First-principles data

Compound	Theory	Remark	Work of separation [J/m^2]
tetragonal In(001)/tetragonal SnO2(110)	r2SCAN+rVV10	this method failed a lab check: work of separation	1.28